DFT results

ruthenium (0001) bearing a complete H adlayer in the fcc positions, C atom (in C11H24N3Zr, which has no bond to the surface; bonded to H, 2 C and Zr; one of 5 alike) of reacted ZrCp(NMe2)3 (turned into C11H24N3Zr (with H from the slab, with no bond to the surface)), adsorbate coverage of 0.99 per nm² | r2SCAN ΔSCF on r2SCAN+rVV10 geometries (remark: its lab check passed, but had no case like this; other products may be lower; the hole is probably overscreened in this small cell; a charge-transfer final state, so the main line may lie higher) | binding energy Eb of the carbon 1s level with respect to the Fermi energy after calibration to one experimental line 285.65 eV
Si(100)-(2×1), with one OH and one H on each dimer, and every OH on the same side of the row, C atom (in C5H9N2, which has no bond to the surface; bonded to 3 H and N; C-N 1.46 Å) of reacted 1,3-dimethylimidazol-2-ylidene (turned into C5H9N2 (with H from the slab, with no bond to the surface)), coverage 0.85 per nm² | PBEsol ΔSCF on r2SCAN+rVV10 geometries (remark: other products may be lower) | C 1s XPS binding energy referred to the vacuum level of the surface before adsorption and calibrated to a single measured peak 291.32 eV